r²SCAN+U gives a neutral O monovacancy (VO) in tetragonal Li3UO4 (space group I4/mmm) (O-rich regime) an E_f of 5.8 eV. r²SCAN+rVV10 predicts that rhombohedral InSbS2 (space group R-3m) has a compression modulus of 67 GPa. DFT-r2SCAN predicts that monoclinic Pb16Zn4Ti3GeNb8O48 (space group Cm) has an enthalpy of formation of -2.2 eV atom⁻¹. DFT-r2SCAN gives Cd2Ti3O8 (space group P63mc) a net magnetization of 0.0 Bohr magnetons per atom. the study of a defect (r²SCAN+rVV10, along one configuration coordinate) predicts that a Si-on-C substitution (SiC) in triclinic C5H7ON3S·3H2O (space group P-1) has a full width at half height of the defect luminescence band at room temperature of 0.63 eV and a Huang–Rhys parameter S of the defect center of 3.7. r²SCAN+rVV10 predicts that Mg2In2Se5 (space group P-3m1) has a rigidity modulus of 18 GPa and a Young modulus of 46 GPa. DFT-HSE06 predicts that tetragonal In3GaBi4 (space group I-42m) has a calculated E_g of 0.0 eV. DFT-r2SCAN gives Ba3Bi2O6 (space group I4/mmm) a surface energy of the most stable (001) termination of 0.699 J/m².